Calculated properties

At the OFR2 level, Ti<sub>5</sub>HfC<sub>4</sub> (space group P3m1) (external pressure of 12 GPa) shows an atomic volume of 12 Å³ per atom.